DFT results

LiNiO2 (lithium nickel oxide) in C2/m, no. 12 by PBEsol → lattice parameter a 5.121 Å, cell length b 2.776 Å, unit-cell edge length c 5.032 Å, density ρ 4.894 g/cm3, average nearest-neighbour interatomic distance 1.936 Å, lattice angle β of the conventional cell 112.1 ° [experiment: LiNiO2 (R-3m): density = 4.8 g/cm³]
CuGaPCl in R3m, no. 160, under uniaxial strain of +4.5% in the [0001] direction by PBE → ⟨ε⊥⟩ -0.727 %
TiSiO4 (titanium orthosilicate) in P2, no. 3 by SevenNet-l3i5 (machine-learned potential) → B0 60 GPa
ordered WS0.5Se1.5 in P-3m1, no. 164, P-3m1 ordering, 5% unlike pairs by r²SCAN+rVV10 (remark: doubtful: it includes the strain energy of another functional's geometry) → energy relative to the ordered P3m1 structure 0.832 meV per atom
ordered LiTa0.5Nb0.5O3 in R3, no. 146, under 4 GPa pressure by r²SCAN+rVV10 (remark: doubtful) → average electron effective mass 1.16 m_e
wurtzite gallium nitride in P63mc, no. 186 by r²SCAN+D4 → lowest optical phonon frequency at Γ (imaginary shown as negative) 142.5 cm⁻¹, ε∞ (isotropic average) 5.380, polarization-averaged long-wavelength refractive index 2.319, birefringence n∥ − n⊥ relative to the optic axis 0.034 [experiment: electronic permittivity = 5.35, refractive index = 2.4 (wurtzite, at 555 nm, 300 K)]
SrMg2N2 in P4mm by AM05 → B0 76 GPa
copper cadmium tin oxide (Cu2CdSnO4) in C2/m, no. 12, -2.4% equibiaxial strain in (100) by PBEsol (remark: doubtful: the gap is so narrow that the bands may be crossed or inverted) → calculated band-gap energy 0.1 eV
indium gallium arsenide (InGa5As6) in P3m1, no. 156, under uniaxial strain of -3% in the [0001] direction by GFN1-xTB (tight binding) → strain-induced change in total energy 7.358 meV per atom, σ (uniaxial, tension positive) -3.161 GPa
SiGe2N4 in P21/m, no. 11, sheared by +4.5% between the [001] and [010] axes by HSE06@PBE → calculated band-gap energy 4.1 eV
barium iron zirconium oxide (BaFe2ZrO6) in P4/mmm, no. 123 by PBEsol → density ρ 6.903 g/cm3, average nearest-neighbour interatomic distance 2.009 Å, lattice parameter a 3.752 Å, average distance from the Fe site to its 6 nearest neighbors 1.888 Å
TlIn3PAs3 in Amm2, no. 38 by GFN1-xTB (tight binding) → lowest optical phonon frequency at Γ (imaginary shown as negative) 22.29 cm⁻¹
NbMoN2 in Imm2, +3% biaxial strain in the (001) plane by r2SCAN → lattice parameter a 3.003 Å, cell length b 11.76 Å, unit-cell edge length c 4.948 Å, density ρ 8.248 g/cm3, average nearest-neighbour interatomic distance 2.212 Å, smallest first-neighbour distance of molybdenum 2.209 Å
ordered Si0.5Ge0.5 in P-3m1, no. 164 by PBE → lowest optical phonon frequency at Γ (imaginary shown as negative) 48.35 cm⁻¹
BaSrTiPbO6 in Pmm2, no. 25 by PBE (remark: doubtful) → directional harmonic mean hole mass ⟨1/mh*⟩⁻¹ 1.352 m_e
Li2N2S3O3 in C2, no. 5, under uniaxial strain of -1% in the [100] direction by PET-OMat-S (machine-learned potential) → strain-induced change in total energy 0.165 meV per atom, σ (uniaxial, tension positive) -0.364 GPa
AgAuClI in Pmm2, no. 25 by PBE0@PBE → calculated Eg^dir 1.713 eV
Sc2CoSiN4 in P-6m2, no. 187 by PET-OMat-S (machine-learned potential) → E_form -0.8 eV per atom
MgVAsO6 in Cm, no. 8, under 1.5 GPa pressure by optB88-vdW → average electron effective mass 1.30 m_e
ordered Sn0.125Ge0.75Si0.125 in P3m1, no. 156 by GFN1-xTB (tight binding) → V/N 25 Å^3/atom
Cd3HgSTe3 in P3m1 by PBEsol → E_form -0.3 eV per atom
YInN2 in P3m1 by PBE → average electron effective mass 0.12 m_e
ordered NiGe0.25Si0.75 in Cmc21, no. 36 by PBEsol → calculated band-gap energy 0.0 eV
SnBiSbTe4, sheet by PBE → electron affinity 4.4 eV
ordered In0.5Ga0.25Al0.25N in Cm, no. 8, under uniaxial strain of +1% in the [100] direction by HSE06@PBE → calculated Eg^dir 1.718 eV
lithium cobalt gallium oxide (LiCo2GaO4) in C2/m, no. 12, +2% equibiaxial strain in (001) by PBEsol → lattice parameter a 11.22 Å, cell length b 2.883 Å, unit-cell edge length c 4.986 Å, density ρ 5.567 g/cm3, average nearest-neighbour interatomic distance 1.946 Å, smallest first-neighbour distance of lithium 2.062 Å
NbS2 (niobium disulfide) in R3m, no. 160, under 8 GPa pressure by rVV10 → DOS near EF (about ±0.2 eV) 0.804 states/eV per atom, average Fermi velocity 2.766 10⁵ m/s
zinc-blende AlP in F-43m, -1.2% biaxial strain in the (110) plane by PBEsol0 → calculated Eg^dir 4.633 eV [experiment: unstrained AlP (F-43m): smallest direct gap = 3.6 eV (298 K)]
ordered ZnGa1.5Al0.5O4 in R-3m, no. 166, biaxially strained by +1.5% in the (0001) plane, cell otherwise fixed by PBEsol → strain-induced change in total energy 5.985 meV per atom, average in-plane stress (σxx + σyy)/2 (tensile > 0) 6.511 GPa
AlNbAs2Br2 in P2/m, no. 10 by PBE+D3(BJ) → DOS near EF (about ±0.2 eV) 0.479 states/eV per atom
Sc2O2Se in I4/mmm, no. 139 by AM05 → V/N 15 Å^3/atom
gold indium telluride (AuInTe2), two-dimensional structure by r2SCAN → calculated band-gap energy 0.0 eV